DFT results

SCAN gives Cu substituting for Cd (site 1 of 3) in MgCd7O8 in P3m1 (14.3% Cu) a net spin moment of the cell of 1.025 μB and a largest spin moment on one atom of 0.717 μB.
PBEsol+SOC predicts that the Ni_N defect in SiN₂ in Pa-3 (1 in 32) has a net spin moment of the cell of 0.999 μB, a largest spin moment on one atom of 0.457 μB and a largest orbital moment on one atom, in size of 0.002 μB.
r²SCAN+rVV10 predicts that the Pb_Ga defect (site 2 of 4) in In₂Ga₄P₅As in P3m1 (1 in 16) (remark: doubtful: the moment doesn't fit the electron count, so bands are partly filled on this k-mesh) has a net spin moment of the cell of 0.696 μB and a largest spin moment on one atom of 0.077 μB.
optB86b-vdW predicts that the Bi_Te defect (next to 2 Ba and 2 La) in BaLa₂Te₄ in Cmcm (1 in 16) has a net spin moment of the cell of 1.001 μB and a largest spin moment on one atom of 0.431 μB.
r²SCAN predicts that the Bi_Te defect (next to 4 Hg) in Hg₄Zn₂Se₃Te₃ in Pm (1 in 6) (remark: doubtful: the moment doesn't fit the electron count, so bands are partly filled on this k-mesh) has a net spin moment of the cell of 0.630 μB and a largest spin moment on one atom of 0.151 μB.
AK13 gives the Si_P defect (site 2 of 2) in GaAl₅N₄P₂ in Cm (1 in 8) (remark: doubtful) a net spin moment of the cell of 1 μB.
rVV10 gives the B_Se defect in 2H beta-gallium selenide (1 in 16) (remark: doubtful) a net spin moment of the cell of 0.494 μB and a largest spin moment on one atom of 0.032 μB.
r²SCAN predicts that Fe substituting for B in CuBS2 in I-42d (1 in 8) has a net spin moment of the cell of 5 μB and a largest spin moment on one atom of 3.457 μB.
r²SCAN predicts that a neutral Cs vacancy in Cs2Cu3SnF12 in R-3m (36-atom cell) (remark: not the ground state; doubtful: the moment doesn't fit the electron count, so bands are partly filled on this k-mesh) has a net spin moment of the cell of 6.557 μB and a largest spin moment on one atom of 0.858 μB.
WC predicts that the Cd_Si defect (site 2 of 2) in FeSi₂ (iron disilicide) in Cmce (6.25% Cd) (remark: doubtful: the moment doesn't fit the electron count, so bands are partly filled on this k-mesh) has a net spin moment of the cell of 1.835 μB and a largest spin moment on one atom of 0.754 μB.
r²SCAN gives the Mn_Nb defect in tetragonal yttrium niobate in I4₁/a (1 in 10) a net spin moment of the cell of 2 μB and a largest spin moment on one atom of 1.599 μB.
LDA predicts that the Zn_Sn defect in Sr₂SnO₄ (strontium orthostannate) in P4₂/ncm (1 in 4) (remark: doubtful: the moment doesn't fit the electron count, so bands are partly filled on this k-mesh) has a net spin moment of the cell of 1.778 μB and a largest spin moment on one atom of 0.356 μB.
r²SCAN predicts that the Ba_Cs defect (next to 6 H) in Cs₃H₂Br in P-3m1 (1 in 12) (remark: doubtful) has a net spin moment of the cell of 0.222 μB and a largest spin moment on one atom of 0.004 μB.
PBEsol gives the N_O defect (site 2 of 4) in MgZrTa₂O₈ in P2 (1 in 16) a net spin moment of the cell of 1 μB.
BEEF-vdW gives the neutral v_Pt defect (site 1 of 2) in MoVPt₂Se₈ in P2 (24-atom cell) a net spin moment of the cell of 0.001 μB and a largest spin moment on one atom of 0.001 μB.
PBEsol gives the neutral V_B defect in Al₂BP₂As in P3m1 (54-atom cell) (remark: doubtful: the moment doesn't fit the electron count, so bands are partly filled on this k-mesh) a net spin moment of the cell of 0.839 μB and a largest spin moment on one atom of 0.069 μB.